Computed values

Q: What does r²SCAN give for interstitial Au in 4H-SiC (P63mc) (4H polytype, charge -1, on the Si site with 4 C at 1.88 to 1.89 Å) (remark: such values missed their lab check; the frozen core may make Si's shifts 10 to 20% too large)?
A: The Si 2p E$_B$(defective) − E$_B$(pristine) in the initial-state picture for an atom 1.1 Å from the defect centre is -0.48 eV, the initial-state Si 2p core-level binding energy shift relative to the pristine crystal, averaged over 2 atoms at 2.8 Å from the defect center (lower value of 2 inequivalent site types at that distance) is -0.30 eV, the mean Si 2p BE shift vs. defect-free bulk in the initial-state approximation (2 atoms 2.8 Å from the defect centre, higher-valued of 2 groups at this distance) is 0.14 eV, the Si 2p E$_B$(defective) − E$_B$(pristine) in the initial-state picture for an atom 3.3 Å from the defect centre is -0.75 eV, the initial-state Si 2p ΔBE referenced to the defect-free host (1 atom, distance to defect center 3.6 Å, algebraic minimum over 2 nonequivalent sites at that distance) is -0.53 eV and the initial-state Si 2p core-level binding energy shift relative to the pristine crystal for an atom 3.6 Å from the defect center (higher value of 2 inequivalent site types at that distance) is -0.13 eV.